Calculated properties

bare Ir(111), band of the Ir-O stretch of O bonded to C and Ir (one mode per cell) at the reacting site before the step OMe* + H* → MeOH (earlier: MeOH dissociates at a bond to H), 1.0 nm² cell; PBEsol; average length of the stretching bonds: 1.977 Å
the aqueous cleavage of the Ti-O bond of TiF3-OSi(OH)3 (a cluster model of a silicate of Ti) by HCl, 3 further explicit waters, etchant at 1 mol/L, its parts already together, a path on which the metal first binds the new group; PBE0-D3(BJ)/SMD//B3LYP-D4 (remark: this method missed its lab check; the change with temperature is unreliable; rough, as its top isn't a saddle; the metal has fewer neighbors than in many solids, so may react far more easily than its film; the metal may hold too few waters; ωB97M-V's barriers on metals are below measured ones; forms with a further bridge, which can be much lower, were left out); log10(k_Eyring/s⁻¹) per bond at 80 °C with 1 mol/L pre-associated etchant: 7.3
Si-terminated HfSi(210) slab with SiH₂I adsorbed (bulk axes b < c < a); rev-vdW-DF2 (remark: this method missed its lab check; some starts fell apart, so it may be short-lived); formation energy relative to SiH₄(g), HI(g) and H₂(g): -2.33 eV
N on Si's site near the interface of Si2N2O on Si(001), 3.9 Å into the Si from interface 1; TASK (remark: one site in one model; the same calculation in HSE06 missed its lab check); energy of the 0/-1 charge transition level above the valence-band maximum of silicon: 0.59 eV
α-cristobalite SiO2(101) with 4.9 single silanols per nm², C atom (in a molecule with no bond to the surface; bonded to 3 H and N; one of 4 alike) of intact adsorbed Mo(NtBu)2(NMe2)2, coverage 0.61 per nm²; PBEsol ΔSCF on r2SCAN+rVV10 geometries (remark: not checked against measurements); ΔBE(C 1s) relative to C bonded to 3 H and N in vapor-phase Mo(NtBu)2(NMe2)2: 0.44 eV
reaction Rh(acac)(cod)* + O* → Rh(cod)* + CH3C(O)2CHC(CH3)O* on Rh(211) precovered with 7.9 O per nm², 1.78 nm² cell, acac: acetylacetonate, cod: 1,5-cyclooctadiene; rev-vdW-DF2 (remark: this method missed its lab check on clean surfaces' barriers; the surface itself rearranges; the layer rearranges into a higher form than its reference, and a lower one may exist; only an estimate, as no saddle converged); energy barrier measured from the isolated adsorbed reactants: 1.64 eV
Zn_Si near the a-SiO₂/a-InGaZnO₄ interface, 1.0 Å into the amorphous SiO2 from interface 1, at a site bonded to 4 O; HSE06 (remark: one site in one model); M_tot (spin) for charge state 0: 2 Bohr magnetons; length of the shortest bond formed by the Zn atom, with O, charge state 0: 1.896 Å; IAO charge of the Zn atom, charge state 0: 1.55 e; largest local magnetic moment by Hirshfeld analysis, on O, charge state 0: 0.78 Bohr magnetons
the gas-phase abstraction Ti(CH3)Cl3 + CH3 → Ti(CH3)Cl2 + CH3Cl; ωB97X-D3(BJ); charge on Ti in the first product from Hirshfeld population analysis: 0.52 e; C-Cl distance (new bond, second product): 1.77 Å; Mayer bond order of the second product's new carbon–chlorine bond: 0.97; Hirshfeld (stockholder) charge on the second product's C atom: -0.08 e
clean W(110), C atom (bonded to 2 H and 2 C; one of 2 alike) of intact adsorbed BuOH, coverage 0.88 per nm²; RPBE ΔSCF on r2SCAN+rVV10 geometries (remark: not checked against measurements); core-level C 1s binding-energy shift (relative to C bonded to 2 H and 2 C in gaseous BuOH, a mean over 2 such atoms, after adding the adsorbate-free surface's work function): -0.64 eV
amorphous InGaZnO_x (In/Ga/Zn molar ratio 10/1/1), In atom (bonded to 5 O at 2.04 to 2.19 Å), defect-free, quenched sample 5; HSE06 on r2SCAN geometries (remark: such values missed their lab check, which had only other elements; a learned potential made the glass); ¹¹⁵In quadrupolar coupling constant C_Q: -170 MHz
AlSb (F-43m) with Si on 6.25% of the Al sites (1.1×10²¹ cm⁻³), periodic array of neutral dopants, at the undoped r2SCAN+rVV10 lattice, no spin-orbit coupling; HSE06 on r2SCAN geometries (remark: not checked against measurements; its carriers are neither clearly free nor bound; the conduction band edge is ill-defined); shift upon doping of the lowest component of the split minority-spin CBM: -0.208 eV; spectral wt. (lowest CB-edge sublevel, minority spin): 53 %; doping-induced energy shift of the second-lowest CBM sublevel, minority spin: 0.073 eV; spectral weight of the second-lowest minority-spin level derived from the conduction-band edge: 45 %
conversion of adsorbed Mo((CH₃)₃CN)2(N(CH₃)₂)2 into Mo((CH₃)₃CN)2(CH₃NCH₂)(N(CH₃)₂) and an H atom, both adsorbed, on molybdenum (110) precovered by 14.3 Zn atoms per square nanometre, 1.75 nm² cell; rev-vdW-DF2 (remark: this method missed its lab check on clean surfaces' barriers; it binds differently on the clean surface); ΔEa,app (covered − clean), with gas-phase reference states: 4.61 eV
SiC (silicon carbide) [P6₃mc], recoiling Si atom, 4H polytype, on one of the polytype's inequivalent sites, bonded to 4 C, 192-atom cell at 0 K, kicked about 3° off [0001], 3° from pointing at a bonded neighbour, on a line that passes 0.1 Å from the C atom 1.9 Å ahead, one trajectory after a recoil of 61.6 eV; r2SCAN molecular dynamics; potential energy relative to the perfect crystal at 36.92 fs: 38.89 eV; potential energy relative to the perfect crystal at 56.14 fs: 46.25 eV; potential energy relative to the perfect crystal at 82.6 fs: 36.82 eV; potential energy relative to the perfect crystal at 123.22 fs: 24.68 eV; potential energy relative to the perfect crystal at 183.95 fs: 23.63 eV; potential energy relative to the perfect crystal at 276.5 fs: 21.35 eV
amorphous In-Ga oxide (In:Ga = 2:1), In atom (with a share of the trapped electrons; neighbours O at 2.08, 2.25, 2.28, 2.28 and 2.29 Å; nearest metal In at 3.01 Å; 2.08 Å from the defect) at an O vacancy (charge 0; the missing O was bonded to 3 In and 1 Ga; nearest metals In at 2.0 Å, In at 2.1 Å, In at 2.1 Å, Ga at 2.3 Å and Ga at 4.0 Å); LAK on r2SCAN geometries (remark: such values missed their lab check, which had only other elements; a learned potential made the glass; it may ionize in a larger cell); ¹¹⁵In quadrupolar coupling constant C_Q: -174 MHz; EFG asymmetry parameter η: 0.81
otherwise hydrogen-covered germanium (110) face, band of the antisymmetric deformation of CH3 bonded to Si (2 modes per cell) at the reacting site after the step SiH3CH3(g) → SiH2CH3* + H* (at two bonded surface atoms (bare Ge and bare Ge)), 1.4 nm² cell; PBEsol (remark: not checked against measurements; the product may have lower forms); IIR per cell (E ⊥ surface): 1.4 km/mol
InGaZnO4 [P2/m], Hf on In's site next to a vacancy of Ga, with its cations ordered, on the In site with 6 O neighbours at a mean 2.19 Å, net spin 1 μB at charge -1 and 0 μB at charge -2; HISS (remark: such values missed their lab check); E_rel (q = -1, from the q = -2 geometry): 1.30 eV; Huang–Rhys factor S for relaxation in charge state -1 from the geometry of charge state -2: 50; accepting-mode phonon energy ħΩ for charge state -1, along the -1/-2 configuration coordinate: 22 meV; E_rel (q = -2, from the q = -1 geometry): 1.49 eV; Huang–Rhys factor S for relaxation in charge state -2 from the geometry of charge state -1: 44; accepting-mode phonon energy ħΩ for charge state -2, along the -1/-2 configuration coordinate: 30 meV
hydroxylated α-Al2O3(0001), with 15.3 bridging OH per nm², O atom (in C4FeO4; bonded to C; 3.8 Å above the adsorbate-free surface's top heavy atom; one of 2 alike) of the adsorbed product of the step Fe(CO)5 → Fe(CO)4* + CO, coverage 0.73 per nm²; HSE06 ΔSCF on r2SCAN+rVV10 geometries (remark: not checked against measurements; the product may have lower forms; less sure, as electrons probably drifted into a level that the hole pulls down); O 1s core-electron binding-energy shift relative to molecular Fe(CO)₅ in the gas phase, O bound to C, mean over 5 atoms: -2.65 eV
ordered Hf₀.₅Zr₀.₅O₂ [P1̄], point defect Auᵢ, an ordered alloy; DD-RSH-CAM (remark: this charge state isn't settled); shortest Au–O bond length, q = -2: 2.24 Å; shortest Au–O bond length, q = -3: 2.29 Å
aqueous [Cd(C₅H₇O₂)(OH)(H₂O)₂] complex, distorted trigonal bipyramidal, singlet, ligand bound by 2 carbonyl O; ligand, in any protonation state: acetylacetonate; B3LYP-D4/C-PCM with no outer waters; harmonic wavenumber of the highest-frequency mode: 3839 cm⁻¹
amorphous InGaZnO_x (In/Ga/Zn molar ratio 1/4/1), Ga atom (bonded to 4 O; 2.81 Å from the defect) at interstitial H (charge -1; as a hydroxyl; nearest metals Zn at 2.3 Å, Ga at 2.3 Å, In at 2.5 Å, Ga at 2.8 Å and Ga at 3.0 Å); HSE06 on r2SCAN geometries (remark: such values missed their lab check; a learned potential made the glass; metals trap two of the electrons, and in HSE06 such forms are almost never as stable as charge +1); C_Q(⁷¹Ga): -13.2 MHz
W atom dissolved interstitially in amorphous Al₃O₃N, charge +3, Fermi level at mid-gap, mean over cells' lowest sites; HSE06 on r2SCAN geometries (remark: not checked against measurements; a learned potential made the glass); solution energy with a gas-phase W atom as reference: -4.28 eV
polar o-Hf₀.₅Zr₀.₅O₂ co-doped on the cation sublattice with Sc (12.5%) and W (6.25%), stress-free, one quasi-random Hf13Zr13Sc4W2O64 cell, uniform polarization reversal with the polar and spacer layers swapping roles; r2SCAN+rVV10 (remark: not checked against measurements); energy of the switched state relative to the initial state, with the dopant sites unchanged: -1.5 meV per formula unit; spontaneous polarisation along c, taken as half the switched charge: 49.1 μC/cm2
the reaction SiH2I2* → SiHI2* + H* on Ru/Si-terminated CsCl-type RuSi(110) precovered with 14.4 Si per nm², 0.97 nm² cell; harmonic transition-state theory on rev-vdW-DF2 (remark: this method missed its lab check on clean surfaces' barriers; the surface itself rearranges); log10 of the forward rate constant in s⁻¹ at 200 °C: 7.7; log10 of the forward rate constant in s⁻¹ at 300 °C: 8.5; log10 of the forward rate constant in s⁻¹ at 400 °C: 9.1; log10 of the backward rate constant in site⁻¹ s⁻¹ at 300 °C and unit coverages: 3.6; log10 of the reactive uptake coefficient per gas-surface collision at T = 300 °C: -3.8
O-covered Au(111) at a coverage of 3.4 O atoms/nm², starting from the clean surface, 0.87 nm² cell; RPBE//r2SCAN+rVV10 (remark: a rebuilt layer, which a real surface needn't reach; r2SCAN+rVV10 missed its lab check on level shifts); vacuum level relative to the Fermi level: 5.40 eV; work-function difference, modified minus unmodified surface: 0.41 eV